crystal & symmetry & system & method & remark & result \\
\hline
hexagonal GaN & - & As–vacancy defect pair ($\mathrm{As_{N}}$–$\mathrm{V_{Ga}}$), charge -2, spin 1/2, about Cs symmetry, nucleus: Ga with 3 N at 1.95 to 1.97 Å and 1 As at 2.36 Å, 2.36 Å from the atom with the most spin, mean of 2 alike & HSE06 & - & quadrupole coupling eQVzz/h of ⁶⁹Ga 12.8 MHz; field-gradient asymmetry η 0.57; net spin on the atom (in its Voronoi cell) 0.051 electrons; net s spin on the atom (in its PAW sphere) 0.005 electrons; net p spin on the atom (in its PAW sphere) 0.015 electrons; net d spin on the atom (in its PAW sphere) 0.005 electrons \\
aqueous conversion of [Pb(C2H3N3)(H2O)5]²⁺ (distorted pentagonal pyramidal, singlet, ligand bound by 1 ring N, protonated at ring N) to [Pb(C2H3N3)(H2O)4]²⁺ (square pyramidal, singlet, ligand bound by 1 ring N, protonated at ring N) & - & balanced by liquid water; ligand, in any protonation state: 1,2,4-triazole & LC-ωPBE-D3(BJ)/SMD//B3LYP-D4 with no outer waters & not checked against measurements & standard Gibbs energy change at 25 °C -9.8 kJ/mol \\
short-circuited NbN(111)/HfO$_{2}$(001)/NbN(111) capacitor with a polar Pca2_1 film and Nb-terminated electrodes & - & abrupt-interface monodomain model, film of 8 cation planes numbered in the direction P points, NbN (rock salt) epitaxially strained to the film, P vs. cubic fluorite & r2SCAN+rVV10 & not checked against measurements & density of states at the Fermi level in cation plane 7 0.0072 per eV per cation; density of states at the Fermi level in cation plane 8 0.16 per eV per cation \\
Si & Fd-3m & ordered alloy with As on 1 of 16 Si sites, neutral Si15As cell of symmetry F-43m, in tension along [111], other stresses relaxed & r²SCAN & - & transverse strain (along [1-10], at 15% tensile strain) -1.9 %; transverse strain (along [1-10], at 17.5% tensile strain) -2.0 %; transverse strain (along [1-10], at 20% tensile strain) -2.0 %; transverse strain (along [1-10], at 22.5% tensile strain) -1.9 % \\
gas-phase dissociative electron attachment e⁻ + AlMe → Al + CH3⁻ & - & - & CCSD(T)//ωB97X-D3(BJ) & not checked against measurements & thermochemical threshold energy at 0 K 2.99 eV \\
amorphous InGaZnO4 & - & O atom (bonded to 3 Ga; 3.56 Å from the defect) at interstitial H (charge -1; as H on metal; nearest metals Zn at 1.6 Å, Zn at 1.7 Å, Ga at 2.5 Å, Ga at 2.8 Å and In at 3.5 Å) & HSE06 on r2SCAN geometries & such values missed their lab check; a learned potential made the glass; usually not the lowest form at this charge; includes a lasting rearrangement of the glass & quadrupole coupling C_Q of ¹⁷O 5.92 MHz \\
β-Ga$_{2}$O$_{3}$ & C2/m & N at an interstitial site, charge +1, spin 1, about Cs symmetry, nucleus: N with 1 O at 1.22 Å and 2 Ga at 2.04 to 2.05 Å, part of the defect and with the most spin & PBEsol on HSE06 geometries & - & isotropic ¹⁴N hyperfine coupling a 10.5 MHz; axial ¹⁴N hyperfine coupling b (A∥ = a + 2b) -13.9 MHz; quadrupole coupling eQVzz/h of ¹⁴N 1.82 MHz; net spin on the atom (in its Voronoi cell) 0.987 electrons \\
cyclo[CH2CH2CH2CH2CHCH] adsorbed on Si-terminated tetragonal MoSi2(112) & - & - & r2SCAN+rVV10//rev-vdW-DF2 & the same calculation in rev-vdW-DF2 missed its lab check & adsorption energy (negative if bound) -1.46 eV; formation energy (against CH4(g) and H2(g)) 4.46 eV \\
SiC & P6$_{3}$mc & (0001) intrinsic stacking fault with ...ABABCBCB... stacking, periodic images 48 Å apart & r²SCAN & not checked against measurements & theoretical band gap without the fault 2.659 eV \\
SiH2(NEt2)2 adsorbed on dried amorphous SiO2, with strained, exposed Si and 1.4 free OH per nm² & - & coverage 0.69 per nm², reacted: split into SiC4H12N (on O) and C4H10N (on Si), 1 Si-N bond opened & rev-vdW-DF2//r2SCAN+rVV10 & the same calculation in r2SCAN+rVV10 missed its lab check; one small patch, and a learned potential made the glass; the surface is metastable, as it has a lower form; other products may be lower & reactive adsorption energy from the gas (negative if exothermic) -3.46 eV \\
loss of one H atom from adsorbed CH$_{2}$CHCHCH to the N/Ti-terminated TiN(100) surface, leaving CHCHCHCH* and H* & - & - & r2SCAN+rVV10//rev-vdW-DF2 & not checked against measurements & reaction energy (each species adsorbed separately) 0.87 eV \\
baddeleyite-type HfO$_{2}$ & - & Sn-on-Hf substitution, total magnetic moment 0 μB for q = 0 and 1 μB for q = -1 & HSE06 & one charge is never the lowest (negative U); from an extrapolated curve; such barriers missed their lab check, and real ones can be far lower & classical capture barrier from the configuration-coordinate curves (electron capture at charge 0) 0.01 eV; Marcus capture barrier (electron capture at charge 0) 0.02 eV \\
Ru(0001) (clean surface) & - & reaction [C5H8N]* + Ru(EtCp)2 → EtCp* + [C5H8N]Ru(EtCp)* (Ru(EtCp)2 = bis(ethylcyclopentadienyl)ruthenium) at a full inhibitor layer of pentanenitrile (bound by BuCN → C5H8N* + ½ H2; 2.5 per nm²), 1.57 nm² periodic slab model & rev-vdW-DF2//r2SCAN+rVV10 & not checked against measurements; from a constrained structure, not a true saddle & transition-state energy (relative to the separated reactants) 3.56 eV; activation barrier (from the adsorbed state) 4.33 eV \\
gas-phase reaction SnH3(NHMe) → SnH2 + MeNH2 & - & - & ωB97M-V//PBE0-D3(BJ) & not checked against measurements & reaction enthalpy at 298 K 65.3 kJ/mol; Gibbs energy of reaction at 298 K and 1 bar 23 kJ/mol; Gibbs energy of reaction at 500 K and 1 bar -5 kJ/mol; Gibbs energy of reaction at 700 K and 1 bar -33 kJ/mol \\
Al & Fm-3m & interstitial B paired with Cu substituting for Al, 108-atom host supercell & RPBE on rescaled r2SCAN geometries & not checked against measurements; takes r2SCAN's k-mesh correction, which is too large for this functional; may not be converged with the k-mesh & binding energy (of the most stable configuration found, positive if they attract) 0.057 eV \\
clean Si-Co-Si trilayer-terminated CoSi$_{2}$(111) & - & Si atom (bonded to 4 O, and to Co of the surface) of intact adsorbed Si(OEt)4, surface concentration Γ = 0.91 nm⁻² & r2SCAN ΔSCF on r2SCAN+rVV10 geometries & not checked against measurements & core-level Si 2p3/2 binding-energy shift (relative to Si bonded to 4 O in gaseous Si(OEt)4, after adding the adsorbate-free surface's work function) 0.13 eV; initial-state part of the Si 2p3/2 shift (relative to Si bonded to 4 O in gaseous Si(OEt)4, after adding the adsorbate-free surface's work function) 2.96 eV; final-state (screening) part of the Si 2p3/2 shift (relative to Si bonded to 4 O in gaseous Si(OEt)4, after adding the adsorbate-free surface's work function) -2.83 eV \\
an isolated pair of neutral S and Ir atoms & - & lowest electronic state found, head-on collision, by centre-of-mass energy & scalar-relativistic CCSD(T) & not checked against measurements & distance of closest approach (at 300 eV) 0.825 Å; distance of closest approach (at 1000 eV) 0.590 Å \\
an antiparallel bilayer of PtS2 in AbC AcB stacking & - & at +4% biaxial strain, sites lettered from the bottom, anions in capitals & rev-vdW-DF2 & not checked against measurements & electrostatic potential step (vacuum above minus below) 99.7 mV; interlayer shear mode of rigid layers 20.7 cm-1; interlayer breathing mode of rigid layers 33.4 cm-1; mean electrostatic potential at the upper layer's atoms minus the lower's 91.1 mV \\
adsorbate-free Pt(111) & - & one impact of a neutral 6.8 eV Xe atom, 30° off-normal incidence, aimed along a line 0.83 Å from one top-layer Pt atom and 1.94 Å from another, substrate temperature 0 K & r2SCAN molecular dynamics & not checked against measurements; one trajectory, not a mean & kinetic energy of the reflected Xe 2.26 eV; share of its energy that the reflected Xe keeps 33.3 %; exit angle of the reflected Xe (from the normal) 41 degrees; scattering angle of the reflected Xe (from its incident direction) 114 degrees \\
amorphous indium gallium zinc oxide with an atomic ratio of In:Ga:Zn = 4:2:3 & - & O atom (bonded to 1 In and 2 Zn; to 1 In and 3 Zn without the defect; 2.95 Å from the defect) at an O vacancy (charge 0; the missing O was bonded to 3 In and 1 Zn; nearest metals In at 1.9 Å, In at 2.2 Å, Zn at 2.3 Å, In at 2.3 Å and Zn at 3.2 Å) & LAK on r2SCAN geometries & such values missed their lab check; a learned potential made the glass; it may ionize in a larger cell & quadrupole coupling C_Q of ¹⁷O 3.93 MHz \\
Hf$_{0.5}$Zr$_{0.5}$O$_{2}$:Ti (Pca2₁, Ti on 6.25% of cation sites) & - & (111) film, -1% biaxial strain, Hf$_{15}$Zr$_{15}$Ti$_{2}$O$_{64}$ SQS cell, homogeneous polarization switching via Pbcm with O crossing the cation planes & r2SCAN+rVV10 & this method missed its lab check; real films switch at far lower fields & intrinsic coercive field from the path's steepest slope (forward) 14.3 MV/cm; intrinsic coercive field from the path's steepest slope (backward) 14.5 MV/cm \\
amorphous InZnO_x (In/Zn = 1/1) & - & O atom (neighbours Zn at 1.93 Å (which has 4 O), In at 2.19 Å (4 O), In at 2.31 Å (6 O), In at 2.36 Å (7 O); 3.24 Å from the defect) at interstitial H (charge -1; as H on metal; nearest metals In at 1.8 Å, Zn at 2.3 Å, Zn at 2.7 Å, Zn at 2.9 Å and Zn at 3.0 Å) & r²SCAN & not checked against measurements; a learned potential made the glass; usually not the lowest form at this charge; includes a lasting rearrangement of the glass; without the cell's charged background, about 0.2 eV higher per unit of positive charge; with the core hole its sign may differ & initial-state O 1s binding-energy shift (relative to its element's mean in the defect-free film) -0.43 eV; initial-state O 1s binding-energy shift (relative to the same atom without the defect) -0.16 eV \\
Br transfer from Al(N(CH$_{3}$)$_{2}$)2Br* to the Al/Sc-terminated Al$_{3}$Sc(111) surface to give Al(N(CH$_{3}$)$_{2}$)2* and Br* & - & - & r2SCAN+rVV10//rev-vdW-DF2 & the same calculation in rev-vdW-DF2 missed its lab check & activation barrier from the adsorbed reactant 0.35 eV; energy of the transition state relative to the gas-phase reactant -1.90 eV \\
reaction Al(EtCp)Cl2* → AlCl2* + (EtCp)* on Al/Ir-terminated IrAl(110) & - & - & RPBE//rev-vdW-DF2 & this method puts whole depositions too far uphill & reaction energy (each species adsorbed separately) -0.27 eV \\
N occupying the oxygen site in amorphous 3:2:1 In-Ga-Zn oxide & - & at an O site originally bonded to Ga at 1.88 Å, Zn at 2.15 Å, In at 2.17 Å, Ga at 2.25 Å, Fermi level at the conduction band minimum, against ½N2 and ½O2 & HSE06 & a learned potential made the glass; not checked against measurements, and a related check on crystals missed; a single hole may be bound too weakly; one site in one model & formation energy (charge 0) 4.50 eV \\
HfSiO$_{4}$ & I4$_{1}$/amd & Al-on-Si substitution, charge +1, spin 1, about C2 symmetry, nucleus: Si with 4 O at 1.62 to 1.63 Å, 3.27 Å from the atom with the most spin, mean of 2 alike & HSE06 & a lower, rearranged state exists; the isotropic part lacks core polarization & principal ²⁹Si hyperfine value (smallest in size) 1.41 MHz; principal ²⁹Si hyperfine value (middle in size) 1.94 MHz; principal ²⁹Si hyperfine value (largest in size) 2.14 MHz \\
monoclinic ZrO2 & P21/c & Nb migration by the vacancy mechanism, path: the lowest for long-range travel along one line, on Zr's site, paired with a vacancy of Zr, charge -3 & r²SCAN & a rival form or path lies close; it may have changed its form; not checked against measurements & migration barrier at -2% biaxial strain in the (001) plane 3.150 eV \\
breaking of the silicon-silicon bond in Si(SiH$_{3}$)$_{2}$F-SiH$_{3}$ (a molecular model of silicon) by the F⁻ ion in water & - & 3 extra explicit H2O, [etchant] = 1 M, associative pathway & LC-ωPBE-D3(BJ)/SMD//B3LYP-D4 & this method missed its lab check & Gibbs energy barrier at 25 °C (largest rise from the reactants or any minimum reached first) 95.3 kJ/mol; log10 of the Eyring rate per bond in s⁻¹ (25 °C, 1 mol/L of etchant) -3.9 \\
amorphous TiO$_{2}$ with 4.1 OH/nm² & - & bis(ethylcyclopentadienyl)ruthenium adsorbed on a full inhibitor layer of pyridine (bound by pyridine + H* → C5H6N*; 1.4 per nm²), less one molecule per cell,, 1.46 nm² periodic slab model & transition-state theory on optB88-vdW//r2SCAN+rVV10 & not checked against measurements; one patch of a glass that a learned potential made; with estimated vibrations & Arrhenius activation energy of molecular desorption (250 °C) 1.02 eV; log10 of the rate constant of molecular desorption in s⁻¹ (150 °C) 6.0; log10 of the rate constant of molecular desorption in s⁻¹ (250 °C) 8.4; log10 of the rate constant of molecular desorption in s⁻¹ (350 °C) 9.9 \\
the gas-phase reaction BiH2(iBu) → BiH3 + Me2C=CH2 & - & - & transition-state theory on r2SCAN-D4//PBE0-D3(BJ) & not checked against measurements; a lower saddle may have been missed & log10 of the high-pressure rate constant in s⁻¹ (200 °C) -7.9; log10 of the high-pressure rate constant in s⁻¹ (300 °C) -4.1; log10 of the high-pressure rate constant in s⁻¹ (400 °C) -1.4 \\
slab model of the orthorhombic Pca21 Hf$_{0.5}$Zr$_{0.5}$O$_{2}$ (001) surface (free-standing, 2 cation layers) & - & polar axis ∥ c, alternating Hf/Zr planes, relaxed in-plane cell, as-cut areas, clean, +/− faces from as-cut P & r2SCAN+rVV10 & not checked against measurements; the film left that phase as it relaxed, and what it became depends on the search & mean bond length in cation layer 1 (counted from the polarization's positive face) 2.049 Å; mean bond length in cation layer 2 (counted from the polarization's positive face) 2.049 Å \\
gaseous ZnC10H23NO in the saturated vapor over solid Zn2(C8H18NO)2(Et)2 (C8H18NO has SMILES CC(CC(C)(C)[O-])N(C)C) & - & molecular crystal in the P-1 structure, primitive cell of 1 formula unit & r2SCAN+rVV10//rev-vdW-DF2 & the same calculation in rev-vdW-DF2 missed its lab check on differences between like compounds; melting and decomposition are ignored & mole fraction (at the temperature where the vapor pressure is 1 Torr) 0.0021 \\